Relaxed structures from a DFT study of these cases:
- an O vacancy with added 2 Cl near the interface of amorphous SiO2 on amorphous InGaZnO4
- an O vacancy near the interface of amorphous SiO2 on amorphous InGaZnO4

They can include metastable forms and reference structures, such as a clean host or a free molecule. Learned potentials proposed many of the starting structures, and made any amorphous part.

A periodic cell (Cl2Ga20In20O149Si35Zn20, charge +2), relaxed in r2SCAN:
246
Lattice="11 0 0 0 11 0 0 0 26.3236" pbc="T T T"
O 6.863 4.549 0.01
Si 9.307 10.058 0.134
O 4.712 10.261 0.128
O 7.614 9.952 0.176
O 6.721 1.895 0.418
O 9.758 0.524 0.491
O 1.509 7.481 0.516
Zn 8.854 2.133 0.606
O 4.633 3.751 0.603
Zn 0.452 5.772 0.564
Ga 6.277 0.156 0.676
O 2.151 2.495 0.749
O 2.069 10.412 0.827
In 5.373 5.803 0.911
O 9.549 6.023 1
O 6.592 7.487 1.188
O 9.966 9.023 1.232
In 8.59 7.528 1.913
Ga 0.866 8.714 1.889
Zn 3.014 3.881 1.964
O 9.108 3.266 2.144
In 1.909 0.995 2.196
O 1.104 4.759 2.196
Zn 4.624 9.364 2.54
O 6.073 10.804 2.453
O 4.306 5.44 2.696
Ga 10.739 3.621 2.845
O 2.723 8.434 2.775
O 6.06 2.919 3.112
O 10.97 7.507 3.157
O 0.742 10.253 3.162
O 3.551 10.903 3.346
O 0.551 2.067 3.374
O 3.22 2.532 3.437
Zn 7.911 2.538 3.432
O 8.138 8.54 3.679
Zn 7.577 10.369 3.652
Ga 5.592 4.568 3.755
Zn 3.64 7.003 3.756
In 5.071 1.268 3.874
O 7.064 5.659 3.921
Zn 0.831 5.924 3.883
O 8.691 0.884 4.09
Ga 2.288 9.77 4.081
O 5.12 8.271 4.197
O 10.392 4.535 4.492
In 10.714 0.601 4.634
Zn 6.841 7.433 4.848
In 9.909 8.182 4.837
O 2.424 6.116 4.991
O 6.403 0.094 5.133
Ga 2.603 2.214 5.159
O 1.758 0.6 5.439
In 8.428 4.888 5.386
O 7.355 3.056 5.514
O 4.85 4.568 5.451
Zn 5.28 9.633 5.616
O 2.313 8.974 5.673
O 10.084 9.96 5.813
O 4.317 1.84 5.901
O 8.56 6.891 5.926
O 0.118 6.987 6.127
Zn 10.951 3.666 6.244
In 8.036 1.135 6.254
O 10.158 1.87 6.285
O 1.951 3.558 6.316
Ga 3.267 4.998 6.319
Ga 1.794 7.473 6.548
Ga 5.58 3.216 6.56
O 6.298 8.323 6.77
O 4.203 10.077 7.202
In 2.046 10.477 7.228
O 9.556 4.693 7.329
O 6.88 4.584 7.406
O 3.159 6.534 7.41
Ga 9.954 6.584 7.523
O 6.227 1.731 7.582
Zn 4.571 7.984 7.606
Zn 9.989 9.866 7.75
Ga 4.649 0.77 7.786
O 4.09 3.902 7.866
O 7.984 10.641 7.903
Ga 7.493 8.81 8.082
O 1.616 8.611 8.234
Zn 10.568 1.685 8.259
Cl 6.19 5.869 8.283
O 9.222 8.128 8.3
O 2.899 1.194 8.375
O 0.391 10.971 8.44
O 8.686 2.08 8.509
Ga 2.544 3.017 8.456
Ga 8.137 3.803 8.708
O 0.713 3.221 8.839
O 0.453 6.172 8.758
Ga 7.17 1.029 9.206
In 2.338 7.01 9.515
O 4.302 7.829 9.463
O 5.298 0.415 9.579
Ga 10.879 4.692 9.639
O 6.756 3.163 9.924
Zn 5.017 4.143 9.903
O 8.993 4.984 9.883
O 6.975 8.799 9.87
Zn 0.977 9.609 9.988
O 3.294 3.069 10.292
In 4.998 9.51 10.341
O 3.465 5.644 10.734
O 10.367 10.31 10.823
O 7.708 0.485 10.913
In 2.999 1.121 10.876
O 6.202 5.874 10.929
O 2.928 10.092 10.896
Ga 7.978 6.033 11.043
In 8.498 9.48 11.148
O 1.408 8.028 11.197
O 0.548 4.932 11.346
O 9.642 2.498 11.475
Zn 2.401 4.225 11.593
O 9.049 7.336 11.714
Ga 10.498 0.886 11.799
In 7.601 2.396 11.803
Ga 4.75 6.518 11.757
O 1.196 1.621 11.907
O 4.776 8.359 12.21
In 0.223 6.848 12.427
O 5.689 2.526 12.601
Zn 10.606 3.768 12.634
In 2.658 8.971 12.847
O 3.53 1.024 12.954
Cl 7.819 4.708 12.966
O 7.614 9.338 13.084
O 4.5 5.528 13.367
O 9.86 10.98 13.362
O 2.336 4.098 13.541
O 2.199 6.837 13.486
O 5.87 10.992 13.546
Si 4.998 1.358 13.558
O 10.4 5.454 13.747
Zn 8.588 7.782 13.744
O 10.486 8.37 13.731
Ga 5.769 9.052 13.721
O 1.34 10.285 13.838
Zn 7.861 0.1 13.961
In 1.808 1.795 14.004
O 10.798 2.545 14.12
Si 2.976 5.526 14.061
O 8.142 1.994 14.152
Si 10.802 9.896 14.169
In 5.622 3.944 14.384
O 6.56 7.532 14.498
O 4.037 9.147 14.594
O 4.849 2.15 14.943
Si 9.449 2.468 15.028
Si 9.848 5.388 15.267
O 8.673 6.556 15.439
O 9.166 3.966 15.587
O 3.295 5.562 15.642
O 6.438 5.107 15.75
Si 7.011 6.578 15.739
O 10.302 10.001 15.718
O 2.035 1.906 15.979
O 0.09 5.661 16.23
Si 4.036 9.617 16.175
O 9.74 1.507 16.289
O 5.383 10.512 16.282
O 7.868 10.754 16.461
O 2.724 10.433 16.595
Si 9.479 10.974 16.712
O 4.369 3.687 17.082
O 6.674 7.282 17.146
Si 2.417 0.937 17.183
Si 3.528 5.054 17.172
O 4.255 8.377 17.165
Si 6.482 0.137 17.276
O 6.264 1.734 17.426
O 2.056 4.872 17.821
Si 0.552 5.477 17.759
O 3.734 1.374 18.044
Si 4.917 2.47 17.992
Si 5.277 7.418 17.974
O 4.441 6.043 18.073
O 9.875 10.705 18.239
O 1.211 0.878 18.251
O 0.54 6.976 18.365
O 10.513 4.523 18.544
O 6.454 10.468 18.743
Si 10.871 0.672 19.102
O 10.024 2.032 19.324
O 5.314 3.059 19.448
O 5.752 8.023 19.402
O 2.583 8.076 19.665
Si 10.292 3.539 19.811
Si 1.132 7.363 19.806
Si 5.867 9.563 19.95
O 4.339 9.929 20.356
O 0.243 0.016 20.517
O 3.095 3.984 20.463
O 1.31 6.001 20.644
O 0.149 8.384 20.577
O 0.626 3.48 20.708
Si 4.674 3.824 20.708
O 9.07 4.088 20.742
O 5.244 5.333 20.903
Si 3.319 8.809 20.918
Si 1.746 4.535 21.133
O 6.731 9.762 21.29
Si 0.598 9.718 21.394
O 4.042 7.644 21.8
O 2.175 9.585 21.756
O 4.93 2.977 22.057
Si 5.003 6.382 22.112
Si 8.798 3.938 22.327
O 6.473 6.93 22.462
O 7.51 3.016 22.587
O 1.907 4.651 22.73
O 10.819 9.816 22.784
Si 6.735 10.345 22.821
O 6.055 0.809 22.912
O 8.895 8.015 22.889
Si 6.077 2.407 23.032
O 10.146 3.386 23.024
O 8.533 5.38 23.093
O 8.309 10.571 23.178
Si 7.846 6.859 23.265
O 4.361 5.539 23.371
Si 9.427 9.449 23.463
Si 2.907 5.031 23.923
O 6.031 9.353 23.866
O 5.731 2.869 24.552
Si 10.562 3.398 24.592
O 2.333 6.321 24.74
O 0.73 2.312 24.845
O 2.962 3.68 24.834
O 7.565 6.911 24.876
O 9.709 9.38 25.047
O 2.803 9.072 25.081
O 2.992 0.903 25.157
O 10.898 4.888 25.192
O 9.12 3.136 25.334
Si 2.238 2.348 25.45
In 8.703 5.233 25.643
In 6.17 8.424 25.643
Si 2.718 7.561 25.71
Si 3.122 10.45 25.91
Si 5.934 3.21 26.113
O 4.272 7.277 26.198

A periodic cell (Cl2Ga20In20O149Si35Zn20, charge +2), relaxed in r2SCAN:
246
Lattice="11 0 0 0 11 0 0 0 26.3236" pbc="T T T"
O 4.734 10.233 0.122
O 7.636 9.932 0.205
Si 9.33 10.039 0.155
O 6.736 1.86 0.39
O 9.788 0.5 0.528
O 1.54 7.429 0.526
Zn 8.857 2.103 0.593
O 4.656 3.711 0.592
Zn 0.456 5.729 0.604
Ga 6.29 0.129 0.703
O 2.163 2.457 0.752
O 2.079 10.373 0.811
In 5.401 5.768 0.907
O 9.546 5.961 1.015
O 6.621 7.451 1.186
O 9.996 8.982 1.226
In 8.617 7.507 1.9
Ga 0.906 8.664 1.904
Zn 3.024 3.834 1.969
In 1.878 0.942 2.187
O 9.114 3.138 2.203
O 1.091 4.679 2.227
O 6.067 10.775 2.475
Zn 4.604 9.348 2.581
O 4.317 5.384 2.681
O 2.709 8.411 2.813
Ga 10.738 3.538 2.892
O 6.073 2.827 3.148
O 10.988 7.419 3.12
O 0.749 10.212 3.151
O 3.512 10.891 3.314
O 0.572 1.999 3.466
Zn 7.913 2.391 3.47
O 3.232 2.524 3.472
Ga 5.579 4.485 3.746
Zn 3.677 6.972 3.731
O 8.175 8.483 3.7
Zn 7.444 10.249 3.781
In 5.043 1.198 3.916
O 7.044 5.589 3.929
Zn 0.826 5.846 3.91
Ga 2.271 9.772 4.142
O 8.641 0.731 4.21
O 5.147 8.232 4.181
O 10.37 4.45 4.528
In 10.697 0.499 4.688
Zn 6.83 7.378 4.821
In 9.955 8.084 4.812
O 2.457 6.079 4.968
Ga 2.568 2.151 5.153
O 6.225 10.946 5.211
O 1.812 0.496 5.444
O 4.829 4.521 5.441
In 8.394 4.843 5.382
O 7.319 2.996 5.571
O 2.699 8.918 5.686
Zn 5.071 9.463 5.801
O 10.725 9.697 5.783
O 4.295 1.826 5.946
O 8.596 6.854 5.913
O 0.194 6.848 6.094
In 7.946 1.08 6.325
O 10.135 1.748 6.348
O 1.909 3.499 6.331
Zn 10.887 3.542 6.279
Ga 3.234 4.926 6.28
Ga 1.872 7.454 6.469
Ga 5.587 3.23 6.597
O 6.22 8.087 6.781
O 9.493 4.621 7.307
O 8.308 10.325 7.333
In 2.044 10.376 7.259
O 6.809 4.588 7.446
O 3.152 6.409 7.431
Ga 9.998 6.497 7.496
Zn 10.134 9.614 7.645
O 4.261 10.059 7.561
Ga 4.515 0.864 7.745
O 6.176 1.677 7.662
Zn 4.77 7.435 7.808
O 4.048 3.823 7.863
Ga 7.537 8.761 7.902
O 1.532 8.49 8.105
O 2.75 1.196 8.281
Zn 10.421 1.498 8.334
Ga 2.38 2.991 8.366
O 9.194 7.957 8.353
O 0.37 10.846 8.489
O 8.543 2.015 8.562
Ga 8.174 3.81 8.614
O 0.442 6.024 8.737
O 0.554 3.118 8.807
Cl 6.381 5.761 8.761
Ga 6.827 1.416 9.474
In 2.21 6.971 9.473
O 4.181 7.798 9.591
O 6.869 9.253 9.572
Ga 10.873 4.589 9.704
O 4.992 0.732 9.763
Zn 4.805 4.01 9.781
O 9.013 4.907 9.904
O 6.658 3.252 10.005
In 4.813 9.67 10.028
Zn 0.868 9.685 10.071
O 3.072 3.091 10.22
O 3.587 5.579 10.604
O 6.422 6.656 10.692
O 2.76 10.146 10.808
In 2.97 1.165 10.868
O 10.234 10.427 10.855
O 7.553 0.667 11.001
Ga 8.136 6.134 10.976
In 8.332 9.639 11.015
O 1.347 8.044 11.126
O 0.593 4.981 11.357
O 9.641 2.597 11.536
Ga 4.754 6.768 11.455
Zn 2.46 4.308 11.605
O 9.133 7.477 11.651
Ga 10.44 0.96 11.858
O 1.165 1.623 11.97
In 7.614 2.55 11.985
O 4.731 8.586 12.093
In 0.186 6.934 12.427
O 5.629 2.638 12.661
Zn 10.723 3.808 12.683
Cl 7.627 4.943 12.846
In 2.672 9.08 12.783
O 3.538 0.973 12.929
O 7.572 9.438 12.963
O 4.519 5.831 13.194
O 9.847 0.052 13.445
O 2.448 4.297 13.516
O 2.15 7.036 13.494
Si 4.962 1.424 13.58
Ga 5.737 9.162 13.623
O 5.896 0.106 13.656
O 10.346 5.504 13.701
Zn 8.542 7.898 13.655
O 10.453 8.425 13.776
O 1.319 10.329 13.855
Zn 7.861 0.157 13.973
In 1.764 1.605 14.04
Si 3.037 5.76 13.961
O 8.162 2.079 14.132
O 10.833 2.6 14.172
Si 10.779 9.938 14.218
In 5.312 4.084 14.391
O 6.566 7.69 14.46
O 4.029 9.235 14.559
O 4.68 2.223 14.94
Si 9.455 2.545 15.039
Si 9.804 5.473 15.229
O 8.639 6.638 15.376
O 3.452 5.671 15.541
O 9.143 4.046 15.563
O 6.415 5.19 15.594
Si 6.98 6.665 15.654
O 10.337 10.069 15.776
O 1.964 1.923 15.991
Si 4.035 9.664 16.148
O 0.039 5.766 16.199
O 9.701 1.579 16.305
O 5.374 10.553 16.306
O 7.867 10.798 16.453
O 2.728 10.482 16.588
Si 9.471 0.041 16.735
O 4.392 3.767 17.018
Si 3.557 5.142 17.096
O 6.656 7.313 17.091
O 4.235 8.404 17.117
Si 2.405 0.974 17.195
Si 6.482 0.19 17.273
O 6.259 1.79 17.375
O 2.064 4.945 17.673
Si 0.554 5.541 17.705
Si 4.922 2.542 17.94
Si 5.275 7.473 17.934
O 3.725 1.464 18.018
O 4.44 6.096 18.056
O 1.224 0.883 18.289
O 9.852 10.768 18.263
O 0.574 7.019 18.357
O 10.556 4.562 18.517
O 6.469 10.552 18.755
Si 10.871 0.708 19.129
O 10.04 2.082 19.325
O 5.338 3.135 19.388
O 5.767 8.085 19.352
O 2.618 8.106 19.666
Si 10.323 3.591 19.794
Si 1.168 7.392 19.8
Si 5.889 9.609 19.939
O 3.122 4.01 20.431
O 4.363 9.967 20.363
O 0.224 0.046 20.545
O 1.349 6.028 20.635
O 0.182 8.411 20.57
O 0.657 3.511 20.687
Si 4.703 3.862 20.673
O 9.113 4.146 20.738
O 5.257 5.373 20.887
Si 3.348 8.842 20.922
Si 1.78 4.558 21.118
O 6.758 9.762 21.281
Si 0.617 9.741 21.401
O 2.198 9.622 21.749
O 4.072 7.676 21.806
O 4.978 2.993 22.006
Si 5.021 6.401 22.114
Si 8.833 3.955 22.32
O 6.495 6.933 22.47
O 7.547 3.024 22.559
O 1.94 4.644 22.716
O 10.852 9.808 22.8
Si 6.767 10.351 22.813
O 6.085 0.817 22.878
O 8.916 8.02 22.894
Si 6.111 2.415 22.997
O 10.175 3.392 23.022
O 8.557 5.384 23.107
O 8.342 10.582 23.162
Si 7.867 6.866 23.273
O 4.381 5.535 23.359
Si 9.45 9.454 23.468
Si 2.934 5.011 23.918
O 6.075 9.364 23.872
O 5.757 2.869 24.518
Si 10.586 3.381 24.593
O 2.356 6.294 24.737
O 0.751 2.29 24.84
O 2.981 3.654 24.825
O 7.587 6.911 24.884
O 2.829 9.036 25.08
O 9.719 9.387 25.052
O 3.012 0.876 25.155
O 10.922 4.866 25.204
O 9.144 3.111 25.332
Si 2.259 2.32 25.448
In 8.721 5.217 25.628
Si 2.741 7.526 25.714
In 6.185 8.418 25.651
Si 3.142 10.419 25.906
Si 5.953 3.181 26.089
O 4.299 7.245 26.199
O 6.885 4.518 26.319

A periodic cell (Cl2Ga20In20O149Si35Zn20, charge +2), relaxed in r2SCAN:
246
Lattice="11 0 0 0 11 0 0 0 26.3236" pbc="T T T"
O 6.89 4.6 0.026
Si 9.319 10.107 0.074
O 4.716 10.334 0.122
O 7.626 10.02 0.177
O 9.806 0.578 0.344
O 6.746 1.961 0.452
Zn 8.9 2.171 0.478
Zn 0.486 5.84 0.478
O 1.551 7.535 0.51
O 4.66 3.806 0.623
Ga 6.279 0.214 0.67
O 2.148 2.542 0.702
O 2.064 10.443 0.807
In 5.426 5.857 0.961
O 9.589 6.085 0.951
O 6.663 7.528 1.171
O 10.015 9.12 1.189
Zn 3.037 3.931 1.922
In 8.679 7.615 1.874
Ga 0.924 8.809 1.853
O 9.185 3.322 2.013
O 1.151 4.831 2.118
In 1.967 1.055 2.162
O 6.084 10.885 2.454
Zn 4.648 9.443 2.589
O 4.34 5.492 2.733
Ga 10.802 3.681 2.756
O 2.73 8.527 2.786
O 10.956 7.598 3.1
Zn 7.955 2.525 3.183
O 0.749 10.307 3.166
O 0.578 2.121 3.314
O 6.127 2.959 3.282
O 3.562 10.981 3.317
O 3.242 2.587 3.384
O 8.159 8.588 3.632
Zn 3.693 7.109 3.738
Zn 7.55 10.384 3.659
Zn 0.852 6.026 3.772
In 5.108 1.276 3.94
Ga 5.543 4.595 3.861
O 8.667 0.955 4.026
O 7.013 5.691 3.99
Ga 2.304 9.878 4.111
O 5.137 8.374 4.234
O 10.453 4.612 4.391
In 10.725 0.666 4.569
In 9.946 8.312 4.799
O 2.4 6.257 4.912
Zn 6.845 7.531 4.86
Ga 2.58 2.245 5.096
O 6.408 0.022 5.184
In 8.543 5.04 5.244
O 1.775 0.597 5.392
O 4.759 4.551 5.529
O 7.688 2.994 5.623
O 2.477 9.059 5.692
O 4.27 1.862 5.842
O 8.612 7.022 5.844
Zn 5.176 9.638 5.849
O 9.9 10.109 5.794
O 0.159 7.163 6.127
In 8.134 0.958 6.234
O 10.273 1.891 6.227
O 1.93 3.624 6.189
Zn 10.949 3.705 6.189
Ga 3.12 5.066 6.166
Ga 1.862 7.587 6.566
O 7.07 3.827 6.704
Ga 5.259 3.143 6.783
O 6.221 8.265 6.82
O 9.538 4.778 7.195
In 2.096 10.532 7.261
O 3.125 6.46 7.404
Ga 9.957 6.661 7.475
O 4.208 10.091 7.482
O 6.106 1.591 7.682
Zn 10.001 9.867 7.767
Zn 4.881 7.291 7.867
O 7.989 10.631 7.927
O 4.117 3.908 8.064
Ga 7.453 8.803 8.083
Ga 4.593 0.712 8.181
Zn 10.648 1.719 8.2
Cl 6.782 5.904 8.221
O 1.598 8.632 8.217
O 8.749 2.121 8.342
O 9.199 8.169 8.291
O 2.827 1.281 8.361
O 0.392 10.978 8.425
Ga 8.116 3.861 8.485
Ga 2.556 3.071 8.669
O 0.35 6.18 8.739
O 0.717 3.286 8.823
Ga 7.321 1.165 9.148
In 2.168 7.029 9.52
O 4.232 7.663 9.62
Ga 10.816 4.702 9.652
O 6.835 3.061 9.823
O 6.839 8.818 9.828
O 8.962 4.856 9.856
O 4.955 0.5 10.002
Zn 5.093 3.98 10.007
Zn 0.927 9.661 10.049
In 4.845 9.47 10.309
O 3.301 3.05 10.439
O 7.626 0.463 10.812
O 3.145 5.666 10.765
O 10.271 10.321 10.806
O 5.994 5.606 10.876
Ga 7.797 5.943 10.851
O 2.758 10.035 10.95
In 3.048 1.07 11.041
In 8.4 9.459 11.099
O 1.232 8.008 11.194
O 0.434 4.899 11.369
O 9.584 2.42 11.478
Ga 4.575 6.548 11.519
O 8.818 7.265 11.605
Zn 2.282 4.196 11.654
Ga 10.479 0.847 11.849
In 7.551 2.317 11.82
O 1.172 1.604 11.955
O 4.695 8.343 12.189
In 0.104 6.812 12.426
O 5.607 2.489 12.534
Zn 10.454 3.748 12.619
Cl 7.734 4.689 12.896
In 2.563 8.904 12.87
O 7.512 9.342 13.015
O 3.473 1.004 13.112
O 4.385 5.585 13.261
O 9.787 10.95 13.386
O 2.062 6.84 13.53
O 5.829 0.008 13.613
Si 4.972 1.382 13.613
O 2.271 4.104 13.598
Zn 8.415 7.709 13.632
O 10.281 5.424 13.735
O 10.295 8.321 13.68
Ga 5.688 9.048 13.683
O 1.233 10.162 13.85
Zn 7.806 0.054 14.007
In 1.756 1.899 14.053
O 8.089 1.97 14.126
O 10.729 2.551 14.117
Si 2.916 5.557 14.052
In 5.551 4.053 14.246
Si 10.693 9.818 14.167
O 6.512 7.552 14.489
O 3.983 9.131 14.595
O 4.887 2.261 14.944
Si 9.379 2.451 15.022
Si 9.757 5.372 15.265
O 8.594 6.535 15.442
O 9.088 3.943 15.594
O 3.302 5.582 15.621
O 6.33 5.132 15.715
Si 6.944 6.585 15.734
O 10.208 9.926 15.723
O 1.996 1.941 16.023
O 0.024 5.663 16.196
Si 3.981 9.625 16.166
O 9.697 1.469 16.26
O 5.309 10.543 16.284
O 7.803 10.753 16.434
O 2.667 10.443 16.578
Si 9.419 10.942 16.698
O 4.305 3.692 17.123
O 6.622 7.295 17.141
Si 2.378 0.937 17.198
Si 3.497 5.073 17.159
O 4.209 8.402 17.175
Si 6.426 0.149 17.265
O 6.223 1.743 17.435
Si 0.504 5.501 17.72
O 2.011 4.913 17.785
Si 4.873 2.472 18.003
Si 5.231 7.435 17.973
O 3.699 1.362 18.058
O 4.396 6.061 18.075
O 9.813 10.707 18.232
O 1.171 0.851 18.263
O 0.482 6.997 18.337
O 10.477 4.538 18.51
O 6.43 10.469 18.727
Si 10.815 0.675 19.089
O 9.991 2.051 19.296
O 5.715 8.035 19.405
O 5.279 3.042 19.468
O 2.534 8.106 19.625
Si 10.263 3.558 19.776
Si 1.087 7.385 19.771
Si 5.83 9.581 19.936
O 4.299 9.953 20.325
O 0.163 0.035 20.518
O 3.07 4.01 20.475
O 1.28 6.03 20.619
O 0.108 8.403 20.553
O 0.597 3.513 20.678
Si 4.65 3.839 20.709
O 9.032 4.109 20.694
O 5.231 5.349 20.875
Si 3.276 8.833 20.875
Si 1.712 4.567 21.12
O 6.682 9.797 21.283
Si 0.559 9.735 21.372
O 2.139 9.613 21.719
O 3.996 7.663 21.756
O 4.91 3.019 22.078
Si 4.974 6.413 22.066
Si 8.773 3.969 22.279
O 6.435 6.979 22.423
O 7.501 3.031 22.564
O 1.872 4.701 22.723
O 8.859 8.04 22.824
O 10.806 9.819 22.779
Si 6.712 10.38 22.81
O 6.034 0.844 22.928
Si 6.069 2.442 23.033
O 10.144 3.444 22.956
O 8.495 5.41 23.035
O 8.294 10.601 23.143
Si 7.813 6.887 23.21
O 4.344 5.574 23.332
Si 9.396 9.46 23.421
Si 2.903 5.063 23.898
O 6.027 9.388 23.869
Si 10.567 3.471 24.517
O 5.757 2.91 24.564
O 0.726 2.379 24.791
O 2.982 3.704 24.797
O 2.359 6.342 24.76
O 7.551 6.939 24.827
O 9.648 9.352 25.009
O 2.969 0.93 25.127
O 10.899 4.957 25.124
O 2.843 9.1 25.07
O 9.113 3.217 25.247
Si 2.231 2.385 25.405
In 8.71 5.301 25.608
In 6.199 8.46 25.638
Si 2.763 7.593 25.709
Si 3.13 10.487 25.892
Si 5.955 3.269 26.12
O 4.312 7.31 26.212

A periodic cell (Cl2Ga20In20O149Si35Zn20, charge +3, net moment 1 μB), relaxed in r2SCAN:
246
Lattice="11 0 0 0 11 0 0 0 26.3236" pbc="T T T"
Si 9.351 10.063 0.138
O 7.68 10.039 0.181
O 4.627 10.24 0.301
O 6.711 1.872 0.368
Zn 0.502 5.693 0.542
O 9.893 0.536 0.61
Zn 8.741 2.127 0.595
O 1.609 7.373 0.554
Ga 6.255 0.145 0.699
O 1.983 2.363 0.703
O 4.6 3.685 0.665
O 1.871 10.273 0.713
In 5.443 5.774 0.976
O 9.596 5.931 1.03
O 6.743 7.437 1.175
O 10.026 8.996 1.165
In 0.819 0.83 1.604
Ga 0.962 8.656 1.873
Zn 2.932 3.605 1.965
In 8.728 7.498 1.963
O 9.099 3.15 2.174
O 1.113 4.696 2.197
Zn 4.555 9.585 2.491
O 6.148 10.898 2.483
O 4.432 5.54 2.751
O 2.702 8.587 2.785
Ga 10.702 3.648 2.878
O 10.955 7.482 3.091
O 0.644 10.262 3.118
O 3.552 0.087 3.249
O 6.152 2.946 3.162
O 0.499 2.031 3.283
Zn 7.966 2.45 3.527
Zn 3.713 7.141 3.601
O 3.445 2.92 3.694
O 8.237 8.561 3.712
Ga 5.579 4.56 3.843
In 5.059 1.332 3.894
Zn 0.836 5.923 3.854
Zn 7.419 10.295 3.862
O 7.078 5.665 4.047
Ga 2.273 10.067 4.045
O 5.192 8.404 4.069
O 8.656 0.776 4.278
O 10.396 4.55 4.514
In 10.742 0.649 4.713
O 2.481 6.271 4.842
Zn 6.867 7.475 4.812
In 10.031 8.244 4.837
Ga 2.681 2.297 5.21
O 6.093 10.944 5.178
O 1.865 0.666 5.404
O 7.437 2.994 5.437
In 8.423 4.956 5.52
O 4.896 4.662 5.569
O 2.792 9.116 5.578
Zn 4.912 9.492 5.769
O 10.915 9.834 5.79
O 8.681 7.013 5.963
O 4.36 1.933 6.054
Ga 3.204 5.102 6.101
O 0.289 6.997 6.088
Zn 0.001 3.73 6.297
In 8.072 1.209 6.42
O 10.271 1.91 6.354
O 2.018 3.657 6.371
Ga 1.97 7.641 6.412
O 6.144 8.183 6.634
Ga 5.517 3.327 6.78
O 8.349 10.266 6.991
O 7.068 4.265 7.247
In 2.068 10.536 7.226
O 9.654 4.76 7.346
O 3.182 6.481 7.345
Ga 10.077 6.676 7.505
Zn 10.166 9.811 7.615
O 4.255 10.137 7.556
O 6.278 1.619 7.679
Ga 4.572 0.92 7.793
Zn 4.954 7.18 7.819
Ga 7.579 8.771 7.763
O 4.246 3.927 8.1
O 1.651 8.631 8.062
O 2.812 1.329 8.332
O 9.335 8.203 8.332
Zn 10.609 1.691 8.351
O 8.672 1.954 8.526
Ga 2.566 3.155 8.524
O 0.429 10.972 8.498
Cl 7.081 6.443 8.578
Ga 8.187 3.751 8.651
O 0.407 6.216 8.816
O 0.714 3.28 8.87
In 2.212 7.123 9.448
O 6.897 9.406 9.412
Ga 6.895 1.306 9.477
O 4.308 7.697 9.552
Ga 10.832 4.719 9.661
O 5.038 0.707 9.786
In 4.805 9.621 9.914
O 6.797 3.153 9.978
Zn 5.031 4.098 9.992
O 8.986 4.781 9.98
Zn 0.902 9.761 10.061
O 3.251 3.157 10.379
O 3.13 5.803 10.771
Ga 7.772 5.981 10.812
O 2.814 10.137 10.763
O 10.236 10.394 10.814
In 3.05 1.169 10.874
O 5.952 5.611 10.935
In 8.358 9.517 10.924
O 7.633 0.612 11.023
O 1.267 8.127 11.156
O 0.434 4.975 11.394
Ga 4.583 6.657 11.512
O 8.749 7.363 11.521
O 9.663 2.527 11.552
Zn 2.296 4.299 11.607
Ga 10.482 0.898 11.852
O 1.192 1.61 11.919
In 7.633 2.53 11.957
O 4.697 8.472 12.089
In 0.15 6.897 12.407
O 5.649 2.587 12.613
Zn 10.542 3.84 12.694
In 2.626 9.008 12.776
O 7.487 9.409 12.87
O 3.52 1 12.965
Cl 7.728 4.846 12.96
O 4.366 5.681 13.264
O 9.81 0.02 13.401
O 2.056 6.932 13.514
Zn 8.394 7.788 13.536
Si 4.964 1.426 13.584
O 2.261 4.174 13.553
O 10.266 8.379 13.627
Ga 5.689 9.121 13.601
O 5.865 0.082 13.673
Zn 7.839 0.128 13.784
O 10.326 5.502 13.756
O 1.243 10.192 13.79
In 1.827 1.932 13.954
Si 2.893 5.635 14.032
O 8.128 2.025 14.131
O 10.778 2.594 14.148
Si 10.707 9.854 14.15
In 5.452 4.116 14.281
O 6.564 7.64 14.421
O 4.013 9.199 14.555
O 4.706 2.3 14.91
Si 9.412 2.488 15.049
Si 9.764 5.435 15.281
O 8.6 6.591 15.442
O 9.114 3.987 15.591
O 3.276 5.607 15.604
O 6.319 5.218 15.675
Si 6.949 6.668 15.69
O 10.229 9.951 15.703
O 2.074 2.027 15.943
Si 3.998 9.667 16.136
O 0.016 5.7 16.235
O 9.705 1.481 16.266
O 5.335 10.55 16.328
O 2.688 10.526 16.504
O 7.828 10.745 16.545
Si 9.438 10.944 16.708
Si 2.419 1.003 17.145
O 4.349 3.748 17.085
Si 3.495 5.107 17.145
O 6.574 7.395 17.074
O 4.136 8.432 17.149
Si 6.443 0.168 17.316
O 6.239 1.776 17.406
O 2.019 4.903 17.777
Si 0.508 5.489 17.751
Si 5.197 7.492 17.939
O 3.713 1.433 18.021
Si 4.908 2.529 17.978
O 1.165 0.992 18.141
O 4.391 6.102 18.053
O 9.907 10.688 18.22
O 0.491 6.969 18.399
O 10.499 4.497 18.53
O 6.375 10.557 18.812
Si 10.882 0.685 19.058
O 10.004 2.012 19.333
O 5.295 3.094 19.443
O 5.694 8.078 19.368
O 2.542 8.031 19.719
Si 10.283 3.524 19.804
Si 1.072 7.354 19.843
Si 5.794 9.596 19.976
O 0.39 0.026 20.425
O 3.091 4.1 20.44
O 4.26 9.926 20.393
O 0.098 8.409 20.579
O 0.626 3.467 20.695
Si 4.661 3.868 20.699
O 9.047 4.063 20.721
O 1.202 6.007 20.717
O 5.302 5.345 20.927
Si 3.285 8.771 20.963
Si 1.718 4.545 21.141
O 6.636 9.734 21.344
Si 0.596 9.74 21.367
O 4.046 7.623 21.835
O 2.137 9.519 21.824
O 4.866 2.988 22.04
Si 5.021 6.372 22.146
Si 8.761 3.934 22.301
O 7.444 3.059 22.596
O 6.468 6.955 22.551
O 1.905 4.595 22.742
O 10.747 9.955 22.7
O 5.987 0.826 22.904
O 8.901 8.066 22.91
Si 6.665 10.361 22.856
Si 6.013 2.424 23.021
O 10.093 3.341 23.001
O 8.566 5.397 23.041
O 8.24 10.611 23.183
Si 7.891 6.866 23.264
O 4.37 5.485 23.373
Si 9.402 9.532 23.428
Si 2.925 4.958 23.923
O 5.997 9.419 23.981
O 5.653 2.864 24.548
Si 10.542 3.343 24.554
O 0.702 2.229 24.767
O 2.955 3.596 24.834
O 2.375 6.232 24.779
O 7.665 6.895 24.888
O 9.765 9.54 25.005
O 2.881 8.979 25.096
O 2.962 0.816 25.164
O 10.895 4.82 25.175
O 9.117 3.075 25.333
Si 2.203 2.268 25.402
In 8.713 5.192 25.669
Si 2.8 7.47 25.73
In 6.259 8.361 25.666
Si 3.079 10.371 25.934
Si 5.875 3.186 26.108
O 4.364 7.211 26.203
O 6.834 4.511 26.309
